Simulation summary

According to r2SCAN+D3(BJ), Mo substituting for Ti (site 2 of 2) in Ba2LaTi3O9 (space group P2/m) (1 in 6) has an energy of substitution of 3.73 eV. At the DFT (r2SCAN) level, hexagonal GaZnIr (space group P-62m) shows a cell volume per atom of 14.6 Å³/atom.